First-principles data

crystalline Nb3ZrC4 gate electrode on a-Al2O3, with 4.5 O/nm² at the interface by DFT-r2SCAN (remark: a learned potential made the glass) → work function of the parted electrode 4.701 eV
P4/mmm TiAlN2(001) [rock salt (100)] on Pnnm OsP2(101) by r²SCAN+rVV10 → shortest distance across 2.56 Å, interface dipole -3.43 eV